Q: What does MACE-MPA-0 (machine-learned potential) give for Pb3SnCd2S6 (P-3m1)?
A: The formation energy is -0.50 eV per atom.

Task: estimate the DFT-PBE result for MnFeNiB (I-4).
Answer: formation energy -0.20 eV per atom

Task: estimate the DFT (r2SCAN) result for Ba2SbVN4 (P4mm) (remark: doubtful).
Answer: formation energy -0.64 eV per atom

Q: What does DFT-PBEsol give for YTi3N4 (P63/mmc)?
A: The formation energy is -1.82 eV per atom.